Simulation summary

InGaAlAs3 (space group P3m1), (11-20)-oriented surface, 8.2 Å thin film / DFT-PBEsol / mean distance to the nearest neighbour 2.475 Å / distance between the film's outermost nuclei 7.080 Å / shortest distance between two atoms 2.437 Å
AuGaO3 (space group Cc), (010)-oriented surface, 6.3 Å thin film / DFT-PBEsol / ionization energy 6.5 eV